bismoclite (bismuth oxychloride) by r²SCAN+rVV10 => magnetic moment 0.0 μB/atom
MoCd7As16 (I222) by r2SCAN => largest atomic moment 2.57 μB, magnetisation 0.00 T, lead of parallel spins over the best other order -2 meV per magnetic atom
AcSCl (R$\bar{3}$m, no. 166), V$_{\mathrm{S}}$ center by the study of a defect in DD-RSH-CAM (with r²SCAN+rVV10's lattice and size correction) => defect's acceptor level by DD-RSH-CAM, above the valence-band top 4.55 eV, defect's deepest level by DD-RSH-CAM, from the nearer band edge 1.74 eV, anion vacancy's donor level below the conduction-band bottom, by DD-RSH-CAM 1.30 eV
BiGaO$_{3}$ (R3c, no. 161) by r²SCANh => magnetic moment 0.0 μB/atom